DFT results

formula & symmetry & theory & net magnetic moment μ [Bohr magnetons per atom] \\
\hline
Al$_{4}$Ca$_{3}$B$_{12}$ & I4/mmm, no. 139 & DFT (r2SCAN) & 0.00 \\
Zn$_{7}$Cd & P-6m2, no. 187 & DFT (r2SCAN) & 0.00 \\
Bi$_{2}$Y$_{2}$Te$_{3}$ & R-3m, no. 166 & r2SCAN+rVV10 & 0.00 \\
Fe$_{2}$CuNaS$_{4}$ & P-1, no. 2 & DFT (r2SCAN) & 0.00 \\
La$_{2}$Na$_{2}$O$_{2}$Br$_{5}$ & C2/m, no. 12 & DFT (r2SCAN) & 0.00 \\
CuY$_{2}$LuS$_{4}$ & P4/mmm, no. 123 & DFT (r2SCAN) & 0.00 \\
Ir$_{2}$Ba$_{2}$Li$_{2}$O$_{9}$ & P-3m1, no. 164 & DFT (r2SCAN) & 0.40 \\
SnS & P6$_{3}$mc, no. 186 & DFT (r2SCAN) & 0.00 \\
Ba$_{3}$P$_{4}$ & Fdd2, no. 43 & DFT (r2SCAN) & 0.00 \\
NbN & P-62m, no. 189 & DFT (r2SCAN) & 0.00 \\
AuCs$_{6}$SbPo & Imm2, no. 44 & r2SCAN+rVV10 & 0.00 \\
CoSrGe$_{2}$O$_{6}$ & R3, no. 146 & r2SCAN+U & 0.00 \\